a-HfO2 (F coverage: 6.7 nm⁻²), bis(ethylcyclopentadienyl)ruthenium adsorbed on a full inhibitor layer of aniline (bound by aniline → aniline*; 3.3 per nm²), 1.19 nm² surface unit cell, gas-phase pressure of 10 Pa; transition-state theory on HSE06-D3(BJ)//r2SCAN+rVV10 (remark: not checked against measurements; one patch of a glass that a learned potential made; the slab has a lower form; with estimated vibrations); log10(θ) at adsorption-desorption equilibrium for the intact molecule, 250 °C, reactions ignored: -6.6
bare TiN(100), tricarbonyl(trimethylenemethane)ruthenium adsorbed on a full inhibitor layer of butanoic acid (bound by nPrCOOH → C4H7O2* + ½ H2; 5.6 per nm²), 1.78 nm² cell, gas at 10 Pa; transition-state theory on rev-vdW-DF2//r2SCAN+rVV10 (remark: not checked against measurements; its electronic state is in doubt; with estimated vibrations); log10(θ) at adsorption-desorption equilibrium for the intact molecule, 250 °C, reactions ignored: -10.9
a-SiO2 slab with 4.1 surface OH per nm², (1,3-cyclohexadiene)(methylcyclopentadienyl)iridium adsorbed on a full inhibitor layer of (dimethylamino)trimethylsilane (bound by SiMe3(NMe2) + H* → SiC3H9* + C2H7N; 2.8 per nm²), less one molecule per cell,, 1.45 nm² surface unit cell, gas-phase pressure of 10 Pa; transition-state theory on optB88-vdW//r2SCAN+rVV10 (remark: not checked against measurements; one patch of a glass that a learned potential made; the slab has a lower form; with estimated vibrations); log10(θ) at adsorption-desorption equilibrium for the intact molecule, 250 °C, reactions ignored: -6.3
clean tungsten (110) surface, AlCl3 adsorbed on a full inhibitor layer of aniline (bound by aniline → C6H6N* + ½ H2; 2.7 per nm²), 1.48 nm² surface unit cell, gas-phase pressure of 10 Pa; transition-state theory on r2SCAN+rVV10 (remark: not checked against measurements; with estimated vibrations); log10(θ) at adsorption-desorption equilibrium for the intact molecule, 250 °C, reactions ignored: 0.0
clean ruthenium (0001) surface, RuO4 adsorbed on a full inhibitor layer of octylphosphonic acid (bound by OctPO3H2 → PC8H18O3* + ½ H2; 5.7 per nm²), less one molecule per cell,, 1.57 nm² surface unit cell, gas-phase pressure of 10 Pa; transition-state theory on r2SCAN+rVV10 (remark: not checked against measurements; the adsorbed precursor is ionized, so this holds only at about one per cell; the reference layer relaxed to a lower form; with estimated vibrations); log10(θ) at adsorption-desorption equilibrium for the intact molecule, 250 °C, reactions ignored: 0.0
wurtzite CoO(0001) with 5.7 bridging OH per nm² (a model of cobalt's native oxide), H2 adsorbed on a full inhibitor layer of bis(dimethylamino)dimethylsilane (bound by SiMe2(NMe2)2 + H* → SiC4H12N* + C2H7N; 2.8 per nm²), 1.40 nm² cell, gas at 10 Pa; transition-state theory on r2SCAN+rVV10 (remark: this method missed its lab check on layers' densities and losses); log10(θ) at adsorption-desorption equilibrium for the intact molecule, 250 °C, reactions ignored: -6.8
bare Cu(111), bis(cyclopentadienyl)dimethylhafnium adsorbed on a full inhibitor layer of 3-hexyne (bound by hexyne → C6H9* + ½ H2; 2.7 per nm²), less one molecule per cell,, 1.48 nm² cell, gas at 10 Pa; transition-state theory on r2SCAN+rVV10 (remark: not checked against measurements; with estimated vibrations); log10(θ) at adsorption-desorption equilibrium for the intact molecule, 250 °C, reactions ignored: -5.2
clean, unfunctionalized surface of amorphous Al2O3, bis(ethylcyclopentadienyl)ruthenium adsorbed on a full inhibitor layer of aniline (bound by aniline → C6H6N* + H*; 2.7 per nm²), 1.11 nm² surface unit cell, gas-phase pressure of 10 Pa; transition-state theory on optB88-vdW//r2SCAN+rVV10 (remark: not checked against measurements; one patch of a glass that a learned potential made; with estimated vibrations); log10(θ) at adsorption-desorption equilibrium for the intact molecule, 250 °C, reactions ignored: -0.1
clean molybdenum (110) surface, H2 adsorbed on a full inhibitor layer of iodoethane (bound by EtI → C2H5* + I*; 2.6 per nm²), 1.54 nm² surface unit cell, gas-phase pressure of 10 Pa; transition-state theory on r2SCAN+rVV10 (remark: this method missed its lab check on layers' densities and losses); log10(θ) at adsorption-desorption equilibrium for the intact molecule, 250 °C, reactions ignored: -6.9
amorphous Si3N4 with 4.3 NH2 and 4.3 NH per nm², carrying the product of N-H* + Ru(acac)2(CO)2 → N-Ru(acac)(CO)2* + Hacac, H2 adsorbed, 2.33 nm² surface unit cell, gas-phase pressure of 10 Pa; transition-state theory on r2SCAN+rVV10 (remark: not checked against measurements; one patch of a glass that a learned potential made; the precursor's own reaction is doubtful; the slab has a lower form); log10(θ) at adsorption-desorption equilibrium for the intact molecule, 250 °C, reactions ignored: -6.7
clean platinum (111) surface, tricarbonyl(trimethylenemethane)ruthenium adsorbed on a full inhibitor layer of pyridine (bound by pyridine → C5H4N* + ½ H2; 4.2 per nm²), 1.67 nm² surface unit cell, gas-phase pressure of 10 Pa; transition-state theory on optB88-vdW//r2SCAN+rVV10 (remark: not checked against measurements; with estimated vibrations); log10(θ) at adsorption-desorption equilibrium for the intact molecule, 250 °C, reactions ignored: -8.4
amorphous MoO3 with 4.1 OH/nm² (model of the native oxide on Mo), H2 adsorbed on a full inhibitor layer of ethanol (bound by EtOH + OH* → C2H5O* + H2O; 3.4 per nm²), 1.46 nm² surface unit cell, gas-phase pressure of 10 Pa; transition-state theory on optB88-vdW//r2SCAN+rVV10 (remark: r2SCAN+rVV10 missed its lab check on layers' densities and losses; one patch of a glass that a learned potential made); log10(θ) at adsorption-desorption equilibrium for the intact molecule, 250 °C, reactions ignored: -7.9
hydroxylated (0001) surface of wurtzite ZnO with 5.6 bridging OH groups per nm², tetrakis(dimethylamido)hafnium adsorbed on a full inhibitor layer of butanethiol (bound by BuSH + OH* → C4H9S* + H2O; 5.5 per nm²), 1.44 nm² surface unit cell, gas-phase pressure of 10 Pa; transition-state theory on HSE06-D3(BJ)//r2SCAN+rVV10 (remark: not checked against measurements; the polar slab has an unscreened field; with estimated vibrations); log10(θ) at adsorption-desorption equilibrium for the intact molecule, 250 °C, reactions ignored: -10.7